## Mo (Im-3m), C-Cl pair (interstitial C and Cl on Mo's site), 108-site supercell, 3.83 Å apart, sharing no host neighbours, C beside 6 Mo
r²SCAN results
change in the relaxation volume on pairing: 0.1 Å³
largest displacement of a host atom: 0.39 Å
Bader charge of C: -1.50 e
shortest C-Mo distance: 1.94 Å
Bader charge of Cl: -0.79 e
shortest Cl-Mo distance: 2.50 Å